Simulation summary

Calculations on BC3Ni8 (P422) with r2SCAN meta-GGA yield an energy of formation of 0.29 eV/atom.